SnSi5C6 (No. 157) / DFT-PBE / CBM effective mass: 0.40 m0